Calculated properties

r2SCAN meta-GGA gives the Mössbauer signal from 99Ru nuclei in LaRu2Ga5 intermetallic (space group Immm) a Ru IS vs. Ru metal of -0.32 mm/s, an electric quadrupole interaction parameter eQV_zz for ruthenium of -0.40 mm/s, an EFG Vzz (Ru) of -5.18 ×10²¹ V/m² and an electric field gradient asymmetry η at the ruthenium nucleus of 0.11.

r2SCAN meta-GGA predicts that the 99Ru Mössbauer spectrum of LaRuP (space group P213) has a Ru IS vs. Ru metal of -0.12 mm/s, an electric quadrupole interaction parameter eQV_zz for ruthenium of 0.83 mm/s, an EFG Vzz (Ru) of 10.7 ×10²¹ V/m² and an electric field gradient asymmetry η at the ruthenium nucleus of 0.00.